formula, symmetry, functional, mean interband ε2 from 800 to 2500 nm
ScTaNb2C4, "P2/m, monoclinic", DFT-r2SCAN, 17